Simulation summary

| Formula | Case | Theory | Remark | NQCC C_Q for ¹⁷O [MHz] |
|---|---|---|---|---|
| amorphous InGaZnO4 of low density (5.24 g/cm³) | O atom (bonded to 2 In, 1 Ga and 1 Zn at 1.93 to 2.26 Å), defect-free, quenched sample 5 | r2SCAN with semicore states | such values missed their lab check; a learned potential made the glass | 2.40 |